Simulation summary

crystal & space group & case & functional & calculated VBM–CBM gap [eV] \\
\hline
Sc2SnSe4 & Fd-3m & on the lattice of Sc2GeSe4 & DSH & 0.96 \\
Pt₂Sn & No. 139 & - & rev-vdW-DF2 & 0.00 \\